Simulation summary

Compound	Space group	System	Functional	Remark	Result
clean Ir(111)	-	Cl atom (in Cl3OW; bonded to W, and to Ir of the surface; Cl-W 2.48 Å, Cl-surface Ir 2.43 Å) of reacted WOCl4 (split into Cl3OW (on Ir) and Cl (on Ir)), adsorption density 0.98 nm⁻²	r2SCAN ΔSCF on r2SCAN+rVV10 geometries	not checked against measurements; other products may be lower	ΔE_B(Cl 2p3/2) relative to W-bonded Cl in WOCl4 gas with the surface's pre-adsorption work function added -2.01 eV; Cl 2p3/2 CLS in the initial-state approximation, relative to Cl bonded to W in gas-phase WOCl4, after addition of the adsorbate-free slab's work function 0.50 eV; final-state component ΔE_final of the Cl 2p3/2 shift from Cl bonded to W in WOCl4 gas, after addition of the work function of the surface without adsorbate -2.51 eV
isolated neutral Cr–Y diatomic system	-	lowest-energy electronic solution found, vs. two non-interacting atoms	scalar-relativistic ωB97M-V	not checked against measurements	interatomic potential at 1.2 Å 42.17 eV; interatomic potential at 1.3 Å 25.98 eV; interatomic potential at 1.4 Å 15.88 eV; interatomic potential at 1.5 Å 9.572 eV; interatomic potential at 1.6 Å 5.534 eV; interatomic potential at 1.8 Å 1.849 eV
isolated neutral Te–Xe diatomic system	-	for the lowest state found, signed by the polarity of the xenon end	scalar-relativistic r2SCAN	-	μ at 0.8 Å separation -0.70 D; μ at 0.9 Å separation 0.38 D; μ at 1 Å separation 0.98 D; μ at 1.1 Å separation 1.66 D; μ at 1.2 Å separation 2.14 D; μ at 1.3 Å separation 2.42 D
amorphous In-Ga-Zn oxide (In:Ga:Zn = 2:3:1)	-	O atom (bonded to 2 Ga and 1 Zn; to 1 In, 1 Ga and 1 Zn without the defect; 3.40 Å from the defect) at an O vacancy holding one H (charge -1; as H on metal; the missing O was bonded to 1 In, 2 Ga and 1 Zn; nearest metals Zn at 1.5 Å, Ga at 1.8 Å, Ga at 2.1 Å, Zn at 2.6 Å and In at 3.6 Å)	r²SCAN	such values missed their lab check; a learned potential made the glass; metals trap two of the electrons, and in HSE06 such forms are almost never as stable as charge +1	¹⁷O C_Q 5.00 MHz; asymmetry parameter η of the electric field gradient tensor 0.28
ZrO2 in space group Pca2₁ (No. 29)	-	(011)-oriented film, ε = -3% (biaxial), monodomain, x1 along the long cell axis, x3 along P referenced to fluorite	GGA-PBEsol	not checked against measurements	elastic tensor component C11 437 GPa; elastic tensor component C22 421 GPa; elastic tensor component C33 376 GPa; elastic tensor component C23 144 GPa; elastic tensor component C13 146 GPa; elastic tensor component C12 190 GPa
Hf	P63/mmc	I2 stacking fault on (0001)	RPBE on r2SCAN geometries	not checked against measurements	fault energy per unit area 292 mJ/m²
Si(100)-p(2×2) + 5.1 F/nm², adsorbed on the bare buckled-dimer surface	-	reaction HF(g) → F(surface) + 1/2 H2(g), surface unit cell of 1.18 nm²	RPBE//r2SCAN+rVV10	r2SCAN+rVV10 missed its lab check on metals	cumulative average reaction energy up to this coverage, starting from zero -1.68 eV
α-cristobalite SiO2(101) with 4.9 single silanols per nm²	-	reaction O-H* + SiMe3(OEt) → O-SiMe3* + EtOH (first ligand exchange), 1.63 nm² cell	HSE06-D3(BJ)//r2SCAN+rVV10	not checked against measurements	adsorption energy before reaction, E(adsorbed) − E(separated) -0.93 eV; E_rxn (separated products vs. separated reactants) -0.56 eV; reaction energy ΔE, separated reactants → adsorbed products (before desorption) -1.41 eV; product desorption energy 0.86 eV
reaction [Ga(NH3)2(H2O)4]³⁺ + NH3 ⇌ [Ga(NH3)3(H2O)3]³⁺ + H2O in aqueous solution	-	-	ωB97M-V/SMD//B3LYP-D4 with 12 explicit outer waters plus a DLPNO-CCSD(T) correction found without them	the same calculation in ωB97M-V/SMD missed its lab check; the method's mean absolute error on like measurements is 2.3 log units	base-10 logarithm of the binding constant K at 25 °C 4.0
an antiparallel bilayer of ZrSe2 sliding from AbC AcB to AbC BaC stacking	-	at +2% biaxial strain, sites lettered from the bottom, anions in capitals	DFT-LDA	not checked against measurements; the LDA lacks long-range dispersion	interlayer binding energy per unit area 11.68 meV/Å²
HfO2(-111) (monoclinic, hydroxylated, 2.3 terminal OH nm⁻² + 2.3 bridging OH nm⁻²)	-	Cl atom (bonded to H, and to Hf of the surface; donating an H bond to O) of intact adsorbed HCl, adsorption density 0.76 nm⁻²	r2SCAN ΔSCF on r2SCAN+rVV10 geometries	not checked against measurements; at best metastable, as a reacted form is lower	E_B(Cl 2p3/2) − E_B(Cl 2p3/2, Cl bonded to H in HCl gas) -1.83 eV; initial-state contribution to the chlorine 2p3/2 chemical shift from chlorine bonded to hydrogen in HCl vapour 0.17 eV; Cl 2p3/2 BE shift due to final-state effects, referenced to Cl bound to H in HCl vapor -2.00 eV
RP-type layered perovskite Sr3Zr2O7	-	(001) film at +2% biaxial strain, space group Cmc21	GGA-PBEsol	not checked against measurements	lowest non-acoustic phonon frequency at the gamma point (24-atom cell, LO-TO splitting omitted) 76 cm-1; maximum optical phonon frequency at Γ (24-atom cell, LO–TO splitting neglected) 736 cm-1
beta-Ga2O3	C2/m	Fe on Ga's site, charge 0, spin 5/2, on the Ga site with 6 O at a mean 2.00 Å, about Cs symmetry	HSE	-	total spin-up minus spin-down population of the Fe atoms 4.31 electrons; total spin-up minus spin-down population of the Ga atoms 0.04 electrons; total spin-up minus spin-down population of the O atoms 0.65 electrons
*RhCl(PF3)2 + *B → *Rh(PF3)2 + *BCl on Rh(211)	-	-	harmonic transition-state theory on r2SCAN+rVV10//rev-vdW-DF2	the same calculation in rev-vdW-DF2 missed its lab check on barriers; the barrier may be far too high, as the path may not begin at the reactant's lowest pose; the path may not begin at the reactant's pose; the slab's lower magnetic state isn't used	log10 of the reverse rate constant in s⁻¹ at 300 °C, per site at unit coverages -0.8
isolated neutral Fe–Sr diatomic system	-	lowest unrestricted SCF solution located	scalar-relativistic Hartree-Fock	unlike r2SCAN's	net number of unpaired spins at a separation of 0.35 Å 4; net number of unpaired spins at a separation of 0.5 Å 0.00; net number of unpaired spins at a separation of 0.8 Å 2; net number of unpaired spins at a separation of 1.2 Å 2; net number of unpaired spins at a separation of 1.3 Å 2; net number of unpaired spins at a separation of 1.4 Å 2
clean W(100)	-	one impact of a neutral 25 eV He atom, normal incidence, impact parameters 1.08 Å to top-layer W and 1.44 Å to W at depth 1.5 Å, slab at 0 K, depth measured from the topmost host atom, positive inward	r2SCAN molecular dynamics	one trajectory, not a mean	distance between the projectile and the closest atom at time 0.4 fs 3.49 Å; distance between the projectile and the closest atom at time 2.2 fs 2.88 Å; distance between the projectile and the closest atom at time 4.1 fs 2.29 Å; distance between the projectile and the closest atom at time 6 fs 1.75 Å; distance between the projectile and the closest atom at time 8 fs 1.33 Å; distance between the projectile and the closest atom at time 10.2 fs 1.36 Å